Calculated properties

Q: What does r²SCAN give for Ta3SeS8 (No. 11)?
A: The width of the clear window above the lowest plasmon is 0.01 eV, the width of the hyperbolic range of photon energy is 0.56 eV, the chroma C* is 5, the lightness L* is 66, the redness a* is -4 and the yellowness b* is -2.

Q: What does r2SCAN+U+rVV10 give for NiMgGeO4 (No. 74) (temperature: 300) (remark: without scattering by spins)?
A: The lattice thermal conductivity in its best direction at 300 K by the Boltzmann equation in r2SCAN+U is 36.37 W/(m K), the mean lattice thermal conductivity with one isotope of each element at 300 K by the Boltzmann equation in r2SCAN+U is 35.57 W/(m K), the lattice thermal conductivity along a at 300 K by the Boltzmann equation in r2SCAN+U is 36.37 W/(m K), the lattice thermal conductivity along b at 300 K by the Boltzmann equation in r2SCAN+U is 33.59 W/(m K) and the lattice thermal conductivity along c at 300 K by the Boltzmann equation in r2SCAN+U is 32.95 W/(m K).